{"compound": "barium lanthanum molybdenum oxide Ba2LaMoO6", "space_group": "P2_1/c, #14", "method": "r2SCAN+U", "electrons per atom (filled shells, Mo 4d)": 3.4, "band centre from the valence band top (filled shells, Mo 4d) [eV]": -4.71, "electrons per atom (filled shells, O 2p)": 4.9, "band centre from the valence band top (filled shells, O 2p) [eV]": -3.23}